Simulation summary

MACE-MPA-0 (machine-learned potential) gives orthorhombic Sn3Si3C2 (Pmm2) (remark: doubtful: it relaxed to a cell whose proportions differ from the given one's by over 8%) a mean atomic volume of 19.6 A^3/atom.